Q: What does r2SCAN give for one impact of a neutral 25 eV Ne atom on m-HfO2(-111) fluorinated to 18.3 F atoms/nm² (normal incidence, impact parameter 1.14 Å to F (1.0 Å above the top) and 1.30 Å to Hf (0.5 Å below the top), slab at 0 K, at the instant of peak force on the projectile) (remark: not checked against measurements; one trajectory, not a mean)?
A: The potential energy U, with U = 0 for the slab at rest and the projectile infinitely far away is 5.60 eV.

Task: estimate the r2SCAN result for one impact of a neutral 50 eV Ar atom on SiO2 α-quartz (0001) with 9.7 geminal Si–OH per nm², following replacement of 9.7 OH per nm² with Cl (0° incidence (along the normal), aimed 0.1 Å from the top Si atom, passing an Cl 1.5 Å above the top at 1.31 Å and an Si at the top at 0.10 Å, slab temperature 0 K, at the time the force on the projectile peaks) (remark: not checked against measurements; one trajectory, not a mean).
Answer: potential energy U, with U = 0 for the slab at rest and the projectile infinitely far away 17.82 eV

Q: What does PBEsol on r2SCAN geometries give for one impact of a neutral 50 eV Xe atom on clean Si(100)-p(2×2) with buckled dimers (normal incidence, aimed 0.1 Å from the topmost Si atom, impact parameters 0.10 Å to top-layer Si and 1.82 Å to Si lying 1.4 Å below the top, slab temperature 0 K, at maximum force on the projectile) (remark: not checked against measurements; one trajectory, not a mean)?
A: The potential energy U, with U = 0 for the slab at rest and the projectile infinitely far away is 7.83 eV.

Q: What does r2SCAN+rVV10 on r2SCAN geometries give for one impact of a neutral 25 eV O atom on reconstructed β-Si3N4(0001) surface, free of adsorbates (incident along the normal, aimed at a point 0.1 Å from the highest Si atom, on a line that passes 0.10 Å from Si 0.6 Å below the top and 1.66 Å from N at the top, slab at 0 K, at the moment of the greatest force on the projectile) (remark: not checked against measurements; one trajectory, not a mean)?
A: The potential energy U, with U = 0 for the slab at rest and the projectile infinitely far away is 17.10 eV.

Task: estimate the PBEsol on r2SCAN geometries result for one impact of a neutral 25 eV Kr atom on bare W(110) (incident along the normal, aimed at a point 0.1 Å from the highest W atom, on a line that passes 0.10 Å from W at the top and 1.48 Å from W 2.1 Å below the top, slab at 0 K, at the moment of the greatest force on the projectile) (remark: not checked against measurements; one trajectory, not a mean).
Answer: potential energy U, with U = 0 for the slab at rest and the projectile infinitely far away 17.68 eV